First-principles data

As₂S₃ (arsenious sulfide) in C2/m, neutral As vacancy defect (3-fold site), supercell of 30 atoms / PBE+D3(BJ) / mean radial displacement of the defect's first coordination shell (positive outward) 0.085 Å / largest displacement of a host atom 0.272 Å